First-principles data

According to r2SCAN, BaCaMg₂Pd in P4/mmm, #123 has a first-neighbor distance r(Mg–Pd) of 2.67 angstrom, a first-neighbor distance r(Ca–Pd) of 2.71 angstrom and a first-neighbor distance r(Ba–Ca) of 3.77 angstrom. At the r2SCAN level, Sc₂Ni₁₂P₇ in P6̄, #174 shows an imaginary part of the interband dielectric function at 0.5 eV of 88, an imaginary part of the interband dielectric function at 0.75 eV of 48, an imaginary part of the interband dielectric function at 1 eV of 39, an imaginary part of the interband dielectric function at 1.25 eV of 28, an imaginary part of the interband dielectric function at 1.5 eV of 21 and an imaginary part of the interband dielectric function at 2 eV of 16.